{"compound": "Ca2Ir2GaAl", "space_group": "C2/c", "system": "(0 0 1) surface, 8.3 Å thick layer", "method": "DFT (PBEsol)", "surface energy [J/m²]": 1.27}
{"compound": "WPt8", "space_group": "I4/mmm", "system": "(0 0 1) surface, 7.8 Å thick layer", "method": "DFT (r2SCAN)", "surface energy [J/m²]": 2.32}
{"compound": "MnFe2PdNi2", "space_group": "P4/mmm", "system": "(1 1 0) surface, 3.7 Å thick layer", "method": "SevenNet-0 (machine-learned potential)", "surface energy [J/m²]": 1.41}
{"compound": "Tl4InBr5", "space_group": "I4/m", "system": "(1 1 0) surface, 7.3 Å thick layer", "method": "DFT (r2SCAN)", "surface energy [J/m²]": 0.13}
{"compound": "Ca2AuN", "space_group": "Cmcm", "system": "(110) surface, 6.8 Å film", "method": "r2SCAN+D4", "remark": "doubtful: it includes the strain energy of another functional's geometry", "surface energy [J/m²]": 1.18}
{"compound": "SrWO4", "space_group": "Cmc21", "system": "(1 1 0) surface, 11.2 Å thick layer", "method": "mBEEF", "remark": "doubtful: it includes the strain energy of another functional's geometry", "surface energy [J/m²]": 0.45}
{"compound": "Hf2ZrNi", "space_group": "P4/mmm", "system": "(110) surface, 11.2 Å film", "method": "HSE12", "remark": "doubtful: it includes the strain energy of another functional's geometry", "surface energy [J/m²]": 1.66}
{"compound": "Ta3MoGa2C2", "space_group": "P3m1", "system": "(11-20) surface, 6.2 Å film", "method": "DFT (PBEsol)", "surface energy [J/m²]": 2.82}
{"compound": "Mg4IrCu2", "space_group": "R-3m", "system": "(0001) surface, 21.1 Å thick layer", "method": "DFT (PBEsol)", "surface energy [J/m²]": 0.92}
{"compound": "CuPS", "space_group": "Pnma", "system": "(0 1 0) surface, 3.5 Å thick layer", "method": "PET-OMAD-S (machine-learned potential)", "surface energy [J/m²]": 0.46}
{"compound": "inverse trirutile WV2O6", "system": "(1 0 0) surface, 7.0 Å thick layer", "method": "MACE-MPA-0 (machine-learned potential)", "surface energy [J/m²]": 1.09}
{"compound": "Cs5F4Cl", "space_group": "C2/m", "system": "(1 1 0) surface, 8.1 Å thick layer", "method": "PET-MAD-S 1.6 (machine-learned potential)", "surface energy [J/m²]": 0.28}